We ran DFT-r2SCAN on Sb_Zn in rhombohedral As2 Si1 Zn1 (space group R3m, no. 160) (1 of 7 replaced) (remark: doubtful: it includes the strain energy of another functional's geometry) and found that its substitutional energy is 2.29 eV. We ran DFT-PBE on the (11-20) surface of ZrWC (space group P3m1) (7.9 Å film) and found that its electron work function is 3.32 eV. When Cl_S in 1T-HfS2 (space group P-3m1, no. 164) (x_Cl = 25%) is calculated with PBE+D3(BJ), the cell parameter a is 3.553 Å, the lattice constant c is 5.860 Å, the average distance from the impurity site to the 3 nearest atoms is 2.625 Å and the lattice volume change on a per-atom basis is -1.345 %. When monoclinic Be1 Cd4 Se2 Te3(010) surface (space group Cm, no. 8) (4.3 Å thick) is calculated with LAK, the ionization energy is 5.82 eV. We ran revPBE on the (0001) surface of alpha-quartz SiO2 (space group P3221) (5.5 Å film) and found that its conduction band minimum below the vacuum level is 4.45 eV. When SiO2 (amorphous) is measured, the electron affinity is 0.9 eV (300 K, approximate). We ran DFT-PBEsol on monoclinic ordered Al0.75Ga0.25P(010) surface (space group Cm, no. 8) (9.6 Å thick) and found that its mean nearest-neighbour distance is 2.334 Å, its film thickness measured between the outermost atomic centers is 8.070 Å and its shortest interatomic distance is 2.292 Å. When wurtzite InAs (space group P63mc, no. 186) is calculated with MACE-MPA-0+D3(BJ) (machine-learned potential), the E_form is -0.19 eV atom⁻¹. Measurements on InAs (zincblende, F-43m) find a formation enthalpy of -57.7 kJ/mol, or -0.299 eV/atom (300 K). We ran DFT-PBEsol on Sb substituting for Sn in IrSn2 (space group Fm-3m) (6.25% Sb) (remark: doubtful: the k-mesh, or the interpolation on it, may be too coarse) and found that its density of states N(E) averaged over approximately E_F ± 0.4 eV is 0.408 states/eV per atom.